DFT results

Zr2STe2Se in Cm, monoclinic | LDA (remark: doubtful: it includes the strain energy of another functional's geometry) | energy of mixing from Zr2SSe3 and Zr2STe3 in the Cm structure -1.219 meV/atom
Zr4S2TeSe5 in P1, triclinic | LDA (remark: doubtful: it includes the strain energy of another functional's geometry) | energy of mixing from Zr2SSe3 and Zr2STe3 in the Cm structure 4.880 meV/atom